First-principles data

| Crystal | Space group | Method | Result | experiment |
|---|---|---|---|---|
| chalcopyrite cadmium tin phosphide | - | evGW0 | calculated E_g 1.18 eV | band gap 1.17 eV (chalcopyrite, 298 K, direct) |
| triclinic PbMg8Hg3S12 | P1, no. 1 | a fit to the RPA's screening (on r²SCAN's bands) | inverse screening length 1.18 Å⁻¹ | - |